crystal; system; functional; remark; quadrupole coupling C_Q of ¹¹⁵In [MHz]
amorphous In-Zn oxide (In:Zn = 2:1); "In atom (bonded to 6 O; 3.70 Å from the defect) at interstitial H (charge -1; as a hydroxyl; nearest metals Zn at 2.5 Å, Zn at 2.7 Å, In at 2.7 Å, In at 3.0 Å and In at 3.0 Å)"; LAK on r²SCAN geometries; "such values missed their lab check, which had only other elements; a learned potential made the glass; the structure isn't a minimum in HSE06; it may ionize in a larger cell; metals trap two of the electrons, and in HSE06 such forms are almost never as stable as charge +1; includes a lasting rearrangement of the glass; the sign means little, as η is near 1"; -130